{"compound": "CsRb3Cd2Pb2", "space_group": "Pm", "method": "HSE12s", "remark": "doubtful: it includes the strain energy of another functional's geometry", "energy of mixing from Cs2CdPb and Rb2CdPb in the Cmcm structure [meV/atom]": 0.540}